DFT results

| compound | space group | method | remark | ε(0) | experimental value |
|---|---|---|---|---|---|
| MgIn2Se4 | R-3m | r2SCAN and r2SCAN+rVV10 | - | 10.3 | - |
| iron thiosilicate | Pnma | r2SCAN and HSE06 | - | 11.1 | - |
| ScCrS3 | R-3 | r2SCAN and HSE06 | - | 16.6 | - |
| wurtz-stannite Li2CdGeO4 | - | r²SCAN | - | 7.2 | - |
| ordered CuGaTe1.5Se0.5 | C2 | r2SCAN and r2SCAN+rVV10 | - | 13.1 | - |
| Cr2Ti4O11 | P-1 | r2SCAN+U and HSE06 | - | 48.1 | - |
| BaFeF5 | P2_1/c | r2SCAN+U and HSE06 | - | 8.2 | - |
| double perovskite LiLa2ReO6 | - | r2SCAN and HSE06 | - | 24.5 | - |
| Gd3CuSnS7 | P6_3 | r2SCAN and HSE06 | - | 15.1 | - |
| beta-titanium(III) bromide | P6_3/mcm | r2SCAN+U+rVV10 and HSE06 | - | 6.4 | - |
| barium sulphite | Pm | r²SCAN | - | 8.5 | - |
| ordered GeSe0.5S0.5 | R3m | r2SCAN and r2SCAN+rVV10 | - | 11.5 | - |
| TlHPO3 | P2_1/c | r²SCAN | - | 14.3 | - |
| Cs2IrOCl5 | Cmcm | r2SCAN+rVV10 and HSE06 | - | 6.0 | - |
| CsTa3O6(SeO3)2 | P-3m1 | r²SCAN | has imaginary modes | 43.5 | - |
| Ba5B4TeO14 | P4/mnc | r²SCAN | - | 13.1 | - |
| rhodium(III) phosphate | Imma | r²SCAN | - | 6.8 | - |
| aluminium niobate | P2/c | r²SCAN | - | 22.0 | AlNbO4 (C2/m): static permittivity = 12 (ceramic, at microwave frequency) |
| La2Ti2O5Se2 | C2/m | r²SCAN | - | 33.6 | - |
| NbV2O6 | P1 | r2SCAN+U and HSE06 | - | 17.8 | - |
| Hg2OI | C2/c | r2SCAN and r2SCAN+rVV10 | - | 16.1 | - |
| natrolite (Na2Al2Si3O10·2H2O) | - | r²SCAN | - | 4.7 | static permittivity = 5.5 (natrolite) |
| barium fluorozirconate | Cmme | r²SCAN | has imaginary modes | 10.5 | - |
| Sr2BiFeO6 | P21/c | r2SCAN+U and HSE06 | - | 23.2 | - |
| K2Se2O7 | C2/c | r²SCAN | - | 5.9 | - |
| SrCa2F6 | I4/mmm | r²SCAN | - | 7.2 | - |
| MgMnCr4Se8 | F-43m | r2SCAN and HSE06 | - | 10.6 | - |
| Ba2LuNbO6 | Fm-3m | r²SCAN | has imaginary modes | 45.7 | - |
| Mg2HfSnO6 | R3 | r²SCAN | - | 13.2 | - |
| Li2In2SiS6 | Cc | r²SCAN | - | 8.9 | - |
| monoclinic SrBiO3 | - | r²SCAN | - | 30.5 | - |
| AlMoO3 | P21/m | r2SCAN+U and HSE06 | - | 8.2 | - |